Computed values

PBEsol gives ordered Cd0.25Zn0.75S0.25Te0.75 (#38) a bulk modulus of 53 GPa.
PET-OMat-S (machine-learned potential) predicts that ordered Ta0.25Nb0.75As0.5P0.5 (#8) has a bulk modulus of 176 GPa.
PBEsol predicts that ordered InP0.75As0.25 (#156) has a bulk modulus of 64 GPa.
PBEsol predicts that HgLiRbKF6 (#216) has a bulk modulus of 44 GPa.
MACE-MPA-0 (machine-learned potential) predicts that Ag2Te2Se (C2/m) has a bulk modulus of 49 GPa.
EAM (force field) gives Pd2Cu3AuPt2 (#69) a bulk modulus of 186 GPa.
MACE-MPA-0 (machine-learned potential) predicts that In3Cu2RhMg3 (#189) has a bulk modulus of 61 GPa.
r2SCAN predicts that Ni6Pt5V (#71) has a bulk modulus of 249 GPa.
PBEsol gives Ba2TiSnO6 (P4/mmm) a bulk modulus of 166 GPa.
PET-OMAD-S (machine-learned potential) predicts that Zn2Cd4S3Te3 (#8) has a bulk modulus of 49 GPa.
MACE-MPA-0 (machine-learned potential) gives MoPd7Rh (Fmm2) a bulk modulus of 180 GPa.
SevenNet-0 (machine-learned potential) gives ZnSrOTe (#186) a bulk modulus of 48 GPa.
HSE06 gives Ga5AlN5As (P3) a bulk modulus of 165 GPa.
MACE-MPA-0 (machine-learned potential) gives WCo7Rh (Imm2) a bulk modulus of 220 GPa.
PBEsol predicts that HgK2Cs2Sb2 (#166) has a bulk modulus of 12 GPa.
MACE-MPA-0 (machine-learned potential) gives ordered Ba0.5Sr1.5CuAsO (#6) a bulk modulus of 53 GPa.